DFT (r2SCAN) predicts that La8CoIn3 (P63mc) has a zz component of the Co electric-field-gradient tensor in its principal axis system of -0.34 ×10²¹ V/m², an asymmetry parameter of the electric field gradient at Co of 0.00, a Co quadrupolar coupling constant CQ (absolute value) of 3.45 MHz, a highest nuclear quadrupole resonance frequency of cobalt of 0.738 MHz, a zz component of the In electric-field-gradient tensor in its principal axis system of -3.30 ×10²¹ V/m² and an asymmetry parameter of the electric field gradient at In of 0.40.